Calculated properties

The (102) surface of MgGeP2 in I-42d was studied in r2SCAN+rVV10, where its γ_surf equals 0.95 J m-2. A (111)-oriented surface of CrB-type YSi was studied in r2SCAN meta-GGA, where its γ_surf equals 1.16 J m-2. Within r2SCAN meta-GGA, a (104)-oriented surface of Cu5Sc3 in P4/mmm is found to have a γ_surf of 1.60 J m-2. A (110)-oriented surface of W2TiB4 in P4_2/mmc was studied in r2SCAN meta-GGA, where its γ_surf equals 2.66 J m-2. The (010) surface of Sr10As2Se7 in P-1 was studied in r2SCAN meta-GGA (remark: may be polar), where its γ_surf equals 0.73 J m-2. Within DFT (PBEsol), a (110)-oriented surface of fluorite-type NiSi2 (no spin) is found to have a γ_surf of 1.33 J m-2. The (210) surface of Cs2AuH2 in I4/mmm was studied in r2SCAN+rVV10, where its γ_surf equals 0.27 J m-2. Within r2SCAN+U+rVV10, a (21-30)-oriented surface of MoO3 in P6_3/m is found to have a γ_surf of 0.46 J m-2. A (111)-oriented surface of WTa2TiP4 in Pmm2 was studied in r2SCAN meta-GGA, where its γ_surf equals 2.23 J m-2. A (001)-oriented surface of Pd3Rb2S4 in Fmmm was studied in r2SCAN meta-GGA, where its γ_surf equals 0.09 J m-2. Within r2SCAN meta-GGA, a (110)-oriented surface of CdSc4HfAs6O24 in Imm2 is found to have a γ_surf of 0.90 J m-2. Within r2SCAN meta-GGA, the (0001) surface of BaAu2Sn in P63/mmc (remark: perhaps lowered by a distortion) is found to have a γ_surf of 0.71 J m-2. A (11-24)-oriented surface of NbTaN2 in P-6 was studied in r2SCAN meta-GGA, where its γ_surf equals 2.65 J m-2. A (10-17)-oriented surface of InNaTe2 in R-3m was studied in r2SCAN+rVV10, where its γ_surf equals 0.35 J m-2. Within r2SCAN meta-GGA, a (102)-oriented surface of GaBeSiBN4 in I-4 is found to have a γ_surf of 2.39 J m-2. A (101)-oriented surface of Al2Pt2Ca in I4/mmm was studied in r2SCAN meta-GGA, where its γ_surf equals 1.33 J m-2. Within r2SCAN+rVV10, a (100)-oriented surface of Ga2Te2S in Cc (remark: may be polar) is found to have a γ_surf of 0.52 J m-2. The (101) surface of LiBaN in P42/mmc (another cut) was studied in r2SCAN meta-GGA, where its γ_surf equals 0.57 J m-2. The (100) surface of NaGaO2 in Pna21 was studied in r2SCAN meta-GGA, where its γ_surf equals 1.10 J m-2. Within DFT (PBEsol), the (111) surface of Fe2TiSi in Fm-3m (no spin) (remark: may be polar) is found to have a γ_surf of 3.44 J m-2. A (102)-oriented surface of TlFeCO6Te in P1 was studied in r2SCAN+U+rVV10 (remark: perhaps lowered by a distortion), where its γ_surf equals 0.44 J m-2. Within r2SCAN meta-GGA, the (312) surface of tetragonal Mo2B in I4/mcm is found to have a γ_surf of 3.23 J m-2. A (001)-oriented surface of Ni2BaP4 in Fddd (no spin) was studied in r2SCAN meta-GGA, where its γ_surf equals 0.68 J m-2. Within r2SCAN meta-GGA, a (20-3)-oriented surface of AlLuO3 in P2_1/m is found to have a γ_surf of 1.23 J m-2. A (001)-oriented surface of C32H34BO4N in P1 was studied in r2SCAN+D4, where its γ_surf equals 0.14 J m-2. A (011)-oriented surface of TaYN2 in Pnma was studied in r2SCAN meta-GGA, where its γ_surf equals 1.92 J m-2. A (110)-oriented surface of BeZnSe2 in Pmn2_1 was studied in r2SCAN meta-GGA, where its γ_surf equals 0.39 J m-2. Within r2SCAN meta-GGA, a (113)-oriented surface of Rh4FeMn2Sb in P4/mmm is found to have a γ_surf of 1.84 J m-2. The (211) surface of Sc3ZrCo2Ga2 in Pn-3m was studied in r2SCAN meta-GGA, where its γ_surf equals 1.80 J m-2. A (310)-oriented surface of spinel Sc2CdS4 was studied in r2SCAN meta-GGA, where its γ_surf equals 0.76 J m-2. A (20-21)-oriented surface of Os4ZrY in P6_3mc was studied in r2SCAN meta-GGA, where its γ_surf equals 2.61 J m-2. A (001)-oriented surface of Bi4PtRh3SrK in Pm was studied in r2SCAN+rVV10, where its γ_surf equals 0.66 J m-2.